{"compound": "octafluorocyclobutane adsorbed on Si(111), with one CH3 on each top Si atom", "system": "coverage 0.87 per nm², intact", "method": "ωB97M-V//r2SCAN+rVV10", "remark": "not checked against measurements", "adsorption energy, defined as E(adsorbate/surface) − E(surface) − E(free adsorbate) [eV]": -0.30}
{"compound": "O2 adsorbed on Ru(10-15) precovered with 1.8 (Cp) per nm²", "system": "1.69 nm² cell", "method": "r2SCAN+rVV10//rev-vdW-DF2", "remark": "the same calculation in rev-vdW-DF2 missed its lab check on clean surfaces; the program warned about an electronic state; an adsorbed state may be short-lived; only a state on top of the layer, and a chemisorbed one may have been missed; it may split as it lands", "energy of adsorption (negative = exothermic) [eV]": -0.22}
{"compound": "SiMe2(NMe2)2 adsorbed on bare hexagonal La2O3(0001)", "system": "coverage 0.83 per nm², intact", "method": "rev-vdW-DF2//r2SCAN+rVV10", "remark": "not checked against measurements", "adsorption energy, defined as E(adsorbate/surface) − E(surface) − E(free adsorbate) [eV]": -0.79}
{"compound": "Zr(NMe2)4 adsorbed on bare Cu2O(111)", "system": "intact molecule, surface coverage 0.81 nm^-2", "method": "rev-vdW-DF2//r2SCAN+rVV10", "remark": "not checked against measurements", "adsorption energy, defined as E(adsorbate/surface) − E(surface) − E(free adsorbate) [eV]": -3.47}
{"compound": "AlH2(CH3) on aluminum-terminated D0₂₃-structured ZrAl3(110)", "method": "rev-vdW-DF2", "remark": "this method missed its lab check", "energy of adsorption (negative = exothermic) [eV]": -2.21, "ΔE_f (vs. Al(s), CH4(g), H2(g)) [eV]": -0.63}
{"compound": "SiI4 precursor or reactant on an unpassivated cubic TaN (100) surface, distorted", "system": "intact molecule, surface coverage 0.65 nm^-2", "method": "r2SCAN+rVV10", "remark": "this method missed its lab check; partly dissociated, with a bond stretched by over 18%; the thin slab distorts; the surface is metastable, as it has a lower form; at best metastable, as a reacted form is lower in r2SCAN+rVV10", "adsorption energy, defined as E(adsorbate/surface) − E(surface) − E(free adsorbate) [eV]": -5.18}
{"compound": "Rh(C2H4)2(acac) adsorbed on Rh(111) precovered with 7.6 O per nm²", "system": "1.57 nm² cell, acac: acetylacetonate", "method": "RPBE//rev-vdW-DF2", "remark": "the same calculation in rev-vdW-DF2 missed its lab check on clean surfaces; the layer has a lower arrangement that the search missed", "energy of adsorption (negative = exothermic) [eV]": 0.47}
{"compound": "ZrCp(NMe2)3 adsorbed on fluorinated β-Ga2O3(010), with 2.9 terminal F and 8.7 bridging F per nm²", "system": "intact molecule, surface coverage 0.73 nm^-2", "method": "RPBE-D3//r2SCAN+rVV10", "remark": "not checked against measurements; the surface is metastable, as it has a lower form; a bond of the surface opens", "adsorption energy, defined as E(adsorbate/surface) − E(surface) − E(free adsorbate) [eV]": -2.61}
{"compound": "AlI3(ads) on (Al,Rh)-terminated RhAl(110) with PF3(ads) already present at 3.0 nm⁻²", "system": "A = 1.01 nm²", "method": "r2SCAN+rVV10//rev-vdW-DF2", "remark": "the same calculation in rev-vdW-DF2 missed its lab check on clean surfaces; a bond is so stretched that an adsorbate may be little more than its pieces; an adsorbed state may be short-lived; it may split as it lands", "energy of adsorption (negative = exothermic) [eV]": -3.14, "change in adsorbate binding energy from the clean surface (positive = weakened, negative = strengthened) [eV]": 0.19}
{"compound": "Sn(NMe2)4 adsorbed on fluorinated anatase TiO2(101), with 5.2 terminal F and 5.2 bridging F per nm²", "system": "intact molecule, surface coverage 0.86 nm^-2", "method": "r2SCAN+rVV10", "remark": "not checked against measurements; the gap nearly closes, so it's sensitive to the cell and method; at best metastable, as a reacted form is lower in r2SCAN+rVV10", "adsorption energy, defined as E(adsorbate/surface) − E(surface) − E(free adsorbate) [eV]": -1.30}
{"compound": "RuCp2 adsorbed on bare InAs(110)", "system": "coverage 0.64 per nm², intact", "method": "rev-vdW-DF2//r2SCAN+rVV10", "remark": "the same calculation in r2SCAN+rVV10 missed its lab check", "adsorption energy, defined as E(adsorbate/surface) − E(surface) − E(free adsorbate) [eV]": -0.60}
{"compound": "Mo(acac)3(ads) on Mo(110) at a precoverage of 24.0 B nm⁻²", "system": "1.75 nm² cell, acac: acetylacetonate", "method": "RPBE//rev-vdW-DF2", "remark": "the same calculation in rev-vdW-DF2 missed its lab check on clean surfaces; the search may have missed a lower arrangement of the layer", "energy of adsorption (negative = exothermic) [eV]": 0.49}
{"compound": "Si3H8 adsorbed on Co/Si-terminated CoSi(100) precovered with 4.3 PF3 per nm²", "system": "1.17 nm² cell", "method": "r2SCAN+rVV10//rev-vdW-DF2", "remark": "the same calculation in rev-vdW-DF2 missed its lab check on clean surfaces; the slab's lower magnetic state isn't used", "energy of adsorption (negative = exothermic) [eV]": -1.38}
{"compound": "Si2H6 adsorbed at Ni/Si-terminated NiSi(111) with 0.6 nm⁻² of pre-adsorbed iPr-dad", "system": "1.54 nm² cell, iPr-dad: 1,4-diisopropyl-1,4-diazabutadiene", "method": "r2SCAN+rVV10//rev-vdW-DF2", "remark": "the same calculation in rev-vdW-DF2 missed its lab check on clean surfaces; an adsorbed state may be short-lived", "energy of adsorption (negative = exothermic) [eV]": -0.62}
{"compound": "EtOH adsorbed on GaN(0001), with three Cl for every four top Ga atoms", "system": "intact molecule, surface coverage 0.95 nm^-2", "method": "ωB97M-V//r2SCAN+rVV10", "remark": "not checked against measurements; the slab has an unscreened polarization field; a bond of the surface opens", "adsorption energy, defined as E(adsorbate/surface) − E(surface) − E(free adsorbate) [eV]": -0.89}
{"compound": "Sn(NMe2)4 adsorbed on fluorinated bixbyite Y2O3(111), with 3.1 bridging F per nm²", "system": "intact molecule, surface coverage 0.52 nm^-2", "method": "HSE06-D3//r2SCAN+rVV10", "remark": "not checked against measurements", "adsorption energy, defined as E(adsorbate/surface) − E(surface) − E(free adsorbate) [eV]": -2.54}
{"compound": "MeOH adsorbed on α-cristobalite SiO2(101) with 4.9 OCH3 per nm²", "system": "intact molecule, surface coverage 0.61 nm^-2", "method": "HSE06-D3//r2SCAN+rVV10", "remark": "not checked against measurements; distant slab atoms move, so it may depend on the cell's size", "adsorption energy, defined as E(adsorbate/surface) − E(surface) − E(free adsorbate) [eV]": -0.41}
{"compound": "Si2Cl6 adsorbed on Ge(100)-(2×1) with one OH and one H per dimer, all OH on the same side of the row", "system": "intact molecule, surface coverage 0.78 nm^-2", "method": "ωB97M-V//r2SCAN+rVV10", "remark": "not checked against measurements; partly dissociated, with a bond stretched by over 18%", "adsorption energy, defined as E(adsorbate/surface) − E(surface) − E(free adsorbate) [eV]": -0.92}
{"compound": "H2 adsorbed on Al-terminated RuAl(100) precovered with 7.4 CH3 per nm²", "system": "1.07 nm² cell", "method": "r2SCAN+rVV10//rev-vdW-DF2", "remark": "the same calculation in rev-vdW-DF2 missed its lab check on clean surfaces; a stray imaginary mode, so a lower structure may lie near", "energy of adsorption (negative = exothermic) [eV]": -0.04, "change in adsorbate binding energy from the clean surface (positive = weakened, negative = strengthened) [eV]": 0.01}
{"compound": "Co(acac)2 adsorbed on Si-terminated CoSi2(111) precovered with 4.7 I per nm²", "system": "1.49 nm² cell, acac: acetylacetonate", "method": "rev-vdW-DF2", "remark": "this method missed its lab check on clean surfaces", "energy of adsorption (negative = exothermic) [eV]": -0.87}
{"compound": "Al(dmap)(CH3)2 adsorbed on Al/Ni-terminated NiAl(110) precovered with 2.4 dmap per nm²", "system": "1.64 nm² cell, dmap: 1-dimethylamino-2-propoxide", "method": "RPBE//rev-vdW-DF2", "remark": "the same calculation in rev-vdW-DF2 missed its lab check on clean surfaces; the layer has a lower arrangement that the search missed", "energy of adsorption (negative = exothermic) [eV]": 0.29}
{"compound": "CF4 on hydroxylated w-ZnO(0001) with 5.6 bridge-bonded OH per nm²", "system": "intact molecule, surface coverage 0.92 nm^-2", "method": "RPBE-D3//r2SCAN+rVV10", "remark": "not checked against measurements; the slab has an unscreened polarization field", "adsorption energy, defined as E(adsorbate/surface) − E(surface) − E(free adsorbate) [eV]": -0.15}
{"compound": "SiH2I2(ads) on NiSi2(111) with Si termination and a precoverage of 15.6 Si/nm²", "system": "A = 1.15 nm²", "method": "RPBE//rev-vdW-DF2", "remark": "the same calculation in rev-vdW-DF2 missed its lab check on clean surfaces", "energy of adsorption (negative = exothermic) [eV]": 0.28, "change in adsorbate binding energy from the clean surface (positive = weakened, negative = strengthened) [eV]": 0.03}
{"compound": "ZrCl4 adsorbed on a bare ZrN(100) slab", "system": "intact molecule, surface coverage 0.73 nm^-2", "method": "r2SCAN+rVV10", "remark": "this method missed its lab check", "adsorption energy, defined as E(adsorbate/surface) − E(surface) − E(free adsorbate) [eV]": -5.30}